DFT results

Formula  Symmetry  Case  Method  Remark  Surface energy σ [J/m^2]
intermetallic IrPtSn4(101) surface  P4/mmm, no. 123  11.1 Å film  r²SCAN  -  0.68
CaLa2Cu2O6  I4/mmm  (101) surface, 11.1 Å film  vdW-DF3-opt1  doubtful: it includes the strain energy of another functional's geometry  1.15
IrNiSi (iridium nickel silicide)  F-43m, no. 216  (110) surface, 7.7 Å film  GGA-PBEsol  -  2.32
FeB-type GeZr(110) surface  -  3.4 Å film  GGA-PBEsol  -  1.74
intermetallic Co3Cu4(100) surface  I4mm, no. 107  6.2 Å film  GGA-PBEsol  -  2.29
RbBeCl3  Cmc21  (010) surface, 6.9 Å film  MS2  doubtful: it includes the strain energy of another functional's geometry  0.10
BaWFeP2  I-4m2  (100) surface, 5.8 Å film  PBEsol+SOC  -  1.59
Rh5Cu  C2/m  (110) surface, 6.8 Å film  BEEF-vdW  doubtful: it includes the strain energy of another functional's geometry  2.30
Y5AuTe4  I4/m  (001) surface, 12.1 Å film  rMS-RPBEl  doubtful: it includes the strain energy of another functional's geometry  0.44
Ag8Cu  C2/m  (001) surface, 10.7 Å film  WC  -  1.30
Pb3SSe2(11-20) surface  P-3m1, no. 164  6.4 Å film  MACE-MPA-0 (machine-learned potential)  -  0.43
AsPtSb(100) surface  P2_1/c, no. 14  12.5 Å film  r²SCAN  -  0.86